Calculated properties

Compound & Space group & Method & Result \\
\hline
cubic Ca$_4$H$_3$F$_5$ & No. 215 & HSE06 & mass per unit volume 2.635 g/cc; avg. NN distance r$_{NN}$ 2.364 Å; cell length a 5.460 Å; average distance from F to its 4 nearest neighbors 2.364 Å; average distance from H to its 4 nearest neighbors 2.365 Å \\
Si5Ge3SnC & Cm & r2SCAN & mass per unit volume 4.090 g/cc; avg. NN distance r$_{NN}$ 2.241 Å; cell length a 12.62 Å; b 3.839 Å; c-axis length 9.367 Å; conventional unit-cell parameter β 119.0 ° \\
monoclinic Zr$_4$Pt$_4$SiGe$_3$ & No. 6 & r2SCAN & mass per unit volume 11.36 g/cc; avg. NN distance r$_{NN}$ 2.599 Å; cell length a 6.684 Å; b 3.966 Å; c-axis length 7.670 Å; conventional unit-cell parameter β 90.31 ° \\
triclinic LuSc$_5$IrO$_{12}$ & No. 1 & HSE06 & mass per unit volume 5.937 g/cc; avg. NN distance r$_{NN}$ 1.997 Å; cell length a 6.040 Å; b 6.127 Å; c-axis length 6.179 Å; average distance from Sc to its 6 nearest neighbors 2.131 Å \\
monoclinic In$_2$TeSe & No. 10 & r2SCAN+D3(BJ) & mass per unit volume 5.483 g/cc; avg. NN distance r$_{NN}$ 2.701 Å; cell length a 7.200 Å; b 4.190 Å; c-axis length 9.014 Å; conventional unit-cell parameter β 103.7 ° \\
monoclinic Ca$_2$LaInS$_4$ & No. 10 & r2SCAN & mass per unit volume 3.741 g/cc; avg. NN distance r$_{NN}$ 2.876 Å; cell length a 7.131 Å; b 4.160 Å; c-axis length 7.291 Å; conventional unit-cell parameter β 108.5 ° \\
monoclinic Al$_4$InGa$_3$N$_8$ & No. 8 & r2SCAN & mass per unit volume 4.954 g/cc; avg. NN distance r$_{NN}$ 1.916 Å; cell length a 21.43 Å; b 3.185 Å; c-axis length 5.530 Å; conventional unit-cell parameter β 104.9 ° \\
orthorhombic Sr$_4$HfTiO$_8$ & No. 65 & HSE06 & mass per unit volume 5.843 g/cc; avg. NN distance r$_{NN}$ 2.117 Å; cell length a 5.626 Å; b 12.66 Å; c-axis length 5.624 Å; average distance from Ti to its 6 nearest neighbors 1.956 Å \\
monoclinic KNiCl$_3$ & No. 12 & PBEsol & mass per unit volume 2.622 g/cc; avg. NN distance r$_{NN}$ 2.384 Å; cell length a 11.24 Å; b 9.180 Å; c-axis length 5.020 Å; conventional unit-cell parameter β 93.25 ° \\
Ba3Sr3S2Te2Se2 & P2/m & r2SCAN & mass per unit volume 4.527 g/cc; avg. NN distance r$_{NN}$ 3.222 Å; cell length a 7.992 Å; b 4.650 Å; c-axis length 11.37 Å; conventional unit-cell parameter β 90.67 ° \\
trigonal RbCaVI$_6$ & No. 149 & r2SCAN & mass per unit volume 3.799 g/cc; avg. NN distance r$_{NN}$ 2.933 Å; cell length a 7.700 Å; c-axis length 7.985 Å; mean nearest-neighbour distance of I 2.801 Å \\
HfIrCoIn & Imm2 & r2SCAN & mass per unit volume 13.88 g/cc; avg. NN distance r$_{NN}$ 2.765 Å; average distance from In to its 8 nearest neighbors 2.766 Å \\
Mg3ZnO4 & Pm & PBEsol & mass per unit volume 3.534 g/cc; avg. NN distance r$_{NN}$ 1.970 Å; cell length a 5.608 Å; b 3.254 Å; c-axis length 10.58 Å; conventional unit-cell parameter β 100.0 ° \\
monoclinic Be$_2$Pb$_2$PAs$_3$ & No. 5 & HSE06 & mass per unit volume 6.372 g/cc; avg. NN distance r$_{NN}$ 2.326 Å; cell length a 12.63 Å; b 5.627 Å; c-axis length 5.624 Å; conventional unit-cell parameter β 116.2 ° \\
ZrTi2SnSe8 & P2 & r2SCAN+D3(BJ) & mass per unit volume 5.390 g/cc; avg. NN distance r$_{NN}$ 2.587 Å; cell length a 6.105 Å; b 7.422 Å; c-axis length 6.374 Å; conventional unit-cell parameter β 90.33 ° \\
monoclinic Al$_{10}$AsP$_7$Sb$_2$ & No. 6 & PBEsol & mass per unit volume 3.798 g/cc; avg. NN distance r$_{NN}$ 2.519 Å; cell length a 6.264 Å; b 3.609 Å; c-axis length 15.71 Å; conventional unit-cell parameter β 97.52 ° \\